| Compound | Space group | System | Theory | Remark | Result |
|---|---|---|---|---|---|
| Si(110) surface with its remaining dangling bonds terminated by H | - | reaction AsCl3(g) → AsCl2* + Cl* (dissociative adsorption) at two bonded surface atoms (bare Si and bare Si), 1.25 nm² cell | rev-vdW-DF2//r2SCAN+rVV10 | not checked against measurements | adsorption energy before reaction (negative if bound) -0.54 eV; reaction energy (from the separated reactants to the product) -2.87 eV |
| Gd-substituted m-phase Hf0.5Zr0.5O2 (P21/c) with a Gd cation fraction of 6.25% and a compensating O-vacancy fraction of 1.56% | - | clamped to the polar phase's (001) plane at -2% biaxial strain, in its own lowest orientation, one quasi-random Hf15Zr15Gd2O63 cell | r2SCAN+rVV10 | not checked against measurements | energy relative to the polar Pca21 film -7.9 meV per formula unit |
| amorphous In-Ga-Zn oxide (In:Ga:Zn = 2:1:1) | - | O atom (bonded to 2 In and 2 Zn; 2.56 Å from the defect) at interstitial H (charge -1; as H on metal; nearest metals In at 1.8 Å, Zn at 2.0 Å, In at 2.8 Å, In at 2.9 Å and Ga at 2.9 Å) | r²SCAN | not checked against measurements; a learned potential made the glass; usually not the lowest form at this charge; without the cell's charged background, about 0.2 eV higher per unit of positive charge; with the core hole its sign may differ | initial-state O 1s binding-energy shift (relative to its element's mean in the defect-free film) 0.19 eV; initial-state O 1s binding-energy shift (relative to the same atom without the defect) -0.39 eV |
| amorphous Si2N2O (1.7 NH2/nm², 3.4 OH/nm², 3.4 NH/nm²) | - | reaction O-H* + BCl3 → O-BCl2* + HCl, 1.18 nm² cell, gas at 10 Pa | transition-state theory on r2SCAN+rVV10 | this method missed its lab check on sticking probabilities; a lower path may exist; a proton moves first, over the path's highest saddle; includes a surface proton's move; its edge-sharing tetrahedra may be unusually reactive; one patch of a glass that a learned potential made; the slab has a lower form | Arrhenius activation energy of the reaction from the adsorbed state (250 °C) 0.23 eV; log10 of the prefactor of the reaction from the adsorbed state in s⁻¹ (250 °C) 13.3; log10 of the rate constant of the reaction from the adsorbed state in s⁻¹ (250 °C) 11.0 |
| Ge(100)-(2×1), with one Cl on each dimer atom | - | etch step (*Ge)2(*GeCl)GeCl + Cl2(g) → (*Ge)2GeCl2 + *GeCl2 (Cl2 breaking the Ge-Ge dimer bond), 1.28 nm² cell | r2SCAN+rVV10 | - | zero-point correction to the adsorption energy before reaction 0.01 eV; zero-point correction to the reaction energy (from the separated reactants to the product) 0.04 eV |
| surface reaction between Al(CH3)3* and MoO2Br2* giving Al(CH3)3Br* and MoO2Br* on molybdenum (111) | - | - | r2SCAN+rVV10//rev-vdW-DF2 | the same calculation in rev-vdW-DF2 missed its lab check; close to its periodic image, so may depend on the cell's size; a much lower path may exist; only an estimate, as no saddle converged; further bonds break past the saddle | activation barrier from the separately adsorbed reactants 2.66 eV |
| unpassivated AlN(10-10) surface | - | etch step (*Cl)2(*N)AlCl → the surface without it + AlCl3(g) (AlCl3 leaving; once the site has reacted with 3 Cl2), 0.93 nm² cell | ωB97M-V//r2SCAN+rVV10 | not checked against measurements | reaction energy (to the separated products) 2.61 eV |
| Ta diffusion in bulk hcp Ru | - | - | r²SCAN | this method missed its lab check | migration barrier of the pair of substitutional Ta and a vacancy on Ru sites 2.37 eV |
| loss of H⁺ from C7H6O2 to give C7H5O2⁻ in water | - | ligand, in any protonation state: benzoate | PBE0-D3(BJ)/SMD//B3LYP-D4 with no outer waters and a literature proton hydration energy | the same calculation in ωB97M-V/SMD missed its lab check; the method's mean absolute error on like measurements is 3.8 log units | pKa at 25 °C 8.0 |
| amorphous phase of InGaZnO4 (270 K/ps quench) | - | O atom (of a hydroxyl; neighbours Ga at 1.92 Å (which has 4 O), Zn at 2.17 Å (4 O), In at 2.19 Å (6 O); H at 0.989 Å; 0.99 Å from the defect) at interstitial H (charge +1; as a hydroxyl; nearest metals Ga at 2.4 Å, Zn at 2.6 Å, Ga at 2.6 Å, In at 2.7 Å and In at 2.7 Å) | LAK ΔSCF on r2SCAN geometries | a learned potential made the glass; without the cell's charged background, about 0.2 eV higher per unit of positive charge | core-level O 1s binding-energy shift (relative to its element's mean in the defect-free film) 1.90 eV |
| surface reaction AlH3Cl(ads) + TaCl4(ads) → TaHCl4(ads) + AlH2Cl(ads) on Al-terminated Al3Ta(110) | - | - | r2SCAN+rVV10//rev-vdW-DF2 | the same calculation in rev-vdW-DF2 missed its lab check; the program warned about an electronic state; a lower path, on which other bonds change too, may exist | activation barrier from the separately adsorbed reactants 1.04 eV |
| Ti6O | P-31c | - | rev-vdW-DF2 | - | energy of a P-31m structure above this one 0.013 eV/atom |
| monoclinic C2 Cl1 La2 | C2/c | r2SCAN structure, axes b < c < a | r2SCAN + spin-orbit coupling + Boltzmann transport with a constant relaxation time | the same calculation in r2SCAN missed its lab check on Hall coefficients for a constant mean free path; the mean Hall coefficient's sign depends on the scattering that is assumed; so anisotropic that a polycrystal's value can lie far from the mean; numerically unsure, as it hardly conducts in one direction | ordinary weak-field Hall coefficient at 295 K (negative if electron-like) (averaged over directions) -7.38 ×10⁻¹⁰ m³/C |
| wurtzite-type AlN with scandium substituted on 25% of the cation sites | - | (0001) film at -3% biaxial strain, one quasi-random Al36Sc12N48 cell, lowest unconstrained path found for polarization reversal in 48 formula units | HSE06 on r2SCAN+rVV10 geometries | not checked against measurements | switching barrier 80.4 meV per formula unit |
| polar Pca2₁ phase of ZrO2 with 6.25 cat.% Mg and compensating vacancies on 3.12% of O sites | - | stress-free, one quasi-random Zr30Mg2O62 cell, uniform polarization reversal through the tetragonal structure | r2SCAN+rVV10 | not checked against measurements | switching barrier 11.7 meV per formula unit; energy of the reversed state relative to the start, with the dopants left in place 0.4 meV per formula unit; spontaneous polarization (half the charge switched along c) 43.9 μC/cm² |
| gas-phase reaction ZrCl3(OEt) → ZrHCl3 + MeCHO | - | - | ωB97M(2)//PBE0-D3(BJ) | not checked against measurements; the saddle lies below the separated products | activation enthalpy at 298 K (one step) 216.7 kJ/mol |